First-principles data

Task: estimate the r²SCAN+rVV10 result for the reaction Ti-O + CH3OH → Ti-OCH3 + H-O of one molecule with one Ti-O bond in amorphous TiO$_2$ network (one site picked for a low-lying product, d(Ti–O) = 1.93 Å, ∠Ti–O–Ti = 155°, attacked Ti bound to 5 O, leaving O to 2 Ti) (remark: barely checked against measurements; a learned potential made the glass; other bonds change too; probably about 0.2 eV too low, to judge by coupled cluster on molecules; the search is unsure in glasses with a metal; the attacked bond doesn't fully break).
Answer: E$_{act}$ with respect to the molecule's most favorable state next to the bond 1.35 eV

Q: What does r²SCAN give for vanadium (V, which isn't a vacancy) on Si's site in Si2N2O in Cmc21 (net spin 2 μB at charge -1 and 3 μB at charge -2) (remark: one charge would lose its carrier to a band; the carrier changes its orbital on the way; such barriers missed their lab check, and real ones can be far lower)?
A: The classical e⁻ capture barrier (CCD curve crossing, q$_{initial}$ = -1) is 0.26 eV and the Marcus electron-capture barrier, q = -1 is 0.25 eV.